Calculated properties

ordered Hf0.5Zr0.5O2 in Pc, monoclinic, N_O–F_O, polar o-phase, (001)-layered Hf/Zr superlattice, q = -1, spin-1/2, sites: O with 1 Hf + 2 Zr at 2.11 Å on average, and O with 2 Hf + 2 Zr at 2.19 Å on average, ~C1 local symmetry
functional: DD-PBE0 on HSE06 geometries
combined contribution of all fluorine atoms to the net spin magnetisation: 0.02 electrons
combined contribution of all hafnium atoms to the net spin magnetisation: 0.12 electrons
combined contribution of all nitrogen atoms to the net spin magnetisation: 0.00 electrons
combined contribution of all oxygen atoms to the net spin magnetisation: 0.29 electrons
combined contribution of all zirconium atoms to the net spin magnetisation: 0.57 electrons

monoclinic HfO2 in P21/c, F on O's site next to La on Hf's site, charge +1, spin 1/2, on the O site with 3 Hf at a mean 2.08 Å, about C1 symmetry
functional: DFT-HSE06
combined contribution of all fluorine atoms to the net spin magnetisation: 0.00 electrons
combined contribution of all hafnium atoms to the net spin magnetisation: -0.03 electrons
combined contribution of all lanthanum atoms to the net spin magnetisation: 0.02 electrons
combined contribution of all oxygen atoms to the net spin magnetisation: 1.00 electrons

wurtzite GaN in P6_3mc, hexagonal, F_i–Sc_Ga, Q = 0, S = 1/2, point group ~Cs
functional: r2SCAN on HSE06 geometries
remark: this charge is never the stable one
combined contribution of all fluorine atoms to the net spin magnetisation: 0.08 electrons
combined contribution of all gallium atoms to the net spin magnetisation: -0.01 electrons
combined contribution of all nitrogen atoms to the net spin magnetisation: 0.94 electrons
combined contribution of all scandium atoms to the net spin magnetisation: 0.00 electrons

B1 MgO, Ti_Mg–F_O, Q = 0, S = 3/2, point group ~Cs
functional: PBEsol on HSE06 geometries
combined contribution of all fluorine atoms to the net spin magnetisation: 0.11 electrons
combined contribution of all magnesium atoms to the net spin magnetisation: 0.43 electrons
combined contribution of all oxygen atoms to the net spin magnetisation: 0.48 electrons
combined contribution of all titanium atoms to the net spin magnetisation: 1.98 electrons